Compound	Case	Theory	Remark	Result
H-Si(100) surface (2×1, 1 H on each dimer atom)	etch step (*Si)2(*SiH)SiH + HCl(g) → (*Si)(*SiH)SiHCl + *SiH (HCl breaking the Si-Si back bond; biaxially strained by -2%), computational cell spanning 1.14 nm² in the surface plane	HSE06-D3(BJ)//r²SCAN+rVV10	not checked against measurements	adsorption energy of the pre-reaction complex (negative if exothermic) -0.21 eV; product energy relative to the separated reactants -0.11 eV
COOH on Mo(110) at an initial Cp coverage of 2.3 nm⁻²	1.75 nm² of surface per periodic cell	RPBE//rev-vdW-DF2	the same calculation in rev-vdW-DF2 missed its lab check on clean surfaces	E_form (ref. H2O(g), CH4(g), H2(g)) 1.66 eV
HF2⁻-mediated Si–O bond scission in the SiO2 model cluster Si(OSiH3)F2-OSiH3 in water	3 additional explicit water molecules, 1 M etchant, associative mechanism	ωB97M-V/SMD//B3LYP-D4	this method missed its lab check; the change with temperature is unreliable	Gibbs free energy barrier at 80 °C (largest rise from the reactants or any preceding minimum) 34.7 kJ/mol; log₁₀(k_TST/s⁻¹) per bond (80 °C, [etchant] = 1 M) 7.7
bare Cu(100)	ordered monolayer of the thiol C12H26S (R-SH → RS* + ½ H2, R = dodecyl), 4.51 molecules per nm², 2 per cell	rev-vdW-DF2	not checked against measurements; without the metal adatoms that real thiolates bind	grafting energy per molecule from the vapour onto the ungrafted surface (favourable when negative) -2.36 eV; grafting energy per unit area from the vapour onto the ungrafted surface (negative = favourable) -10.6 eV/nm²